Q: What does DFT-r2SCAN give for GaIn4AsSb4 [R3m] (+1.5% axial strain along [0001] at fixed cross-section)?
A: The density of states within about 0.2 eV of the Fermi level is 0.058 states/eV per atom, the energy relative to the unstrained cell is 2.013 meV/atom and the uniaxial stress, positive in tension is 1.332 GPa.

Q: What does WC give for MgIrZn2O6 [R3] (under 5 GPa pressure)?
A: The density of states within about 0.2 eV of the Fermi level is 0.611 states/eV per atom.

Task: estimate the rSCAN result for Sc2RuPd [Fm-3m].
Answer: density of states within about 0.2 eV of the Fermi level 0.355 states/eV per atom and mean Fermi velocity 5.047 10⁵ m/s

Q: What does DFT (LDA) give for TaMnNi5Rh [Pmmm]?
A: The density of states within about 0.2 eV of the Fermi level is 0.798 states/eV per atom, the spin polarisation near the Fermi level is 11.25 % and the largest spin moment on one atom is 3.192 μB.